First-principles data

Zn3Ta(0001) (P63/mmc), thickness t = 11.1 Å by DFT-PBEsol -> density of states within about 0.2 eV of the Fermi energy 0.648 states/eV per atom